First-principles data

Fe$_2$VNbSb$_2$ [P$\bar{4}$m2] was studied in PET-OMat-S (machine-learned potential), where its energy of mixing from NbFeSb and VFeSb in the F-43m structure equals 10.40 meV/atom.